DFT results

Crystal & Space group & System & Functional & Remark & Result \\
\hline
monoclinic arsenic tritelluride & - & interstitial C (Cᵢ) & r2SCAN+rVV10 & this charge state isn't settled & carbon Bader net charge at a total defect charge of -2 -1.15 e \\
N site occupied by C in a stack of amorphous HfO₂ between two TiN(001) contacts with an extra 5.2 O per nm² & - & at interface 1 in the electrode's terminating plane, bound to 1 Hf + 5 Ti, defect density 8.6×10¹³ per cm² & HSE & one site in one model & charge state of the C atom by Bader charge partitioning -1.86 e \\
MgZn7Se8 & F-43m & C on Mg's site, an ordered alloy & r²SCAN & - & carbon Bader net charge at a total defect charge of +2 -0.41 e; carbon Bader net charge at a total defect charge of +1 -0.43 e; carbon Bader net charge at a total defect charge of 0 -0.15 e \\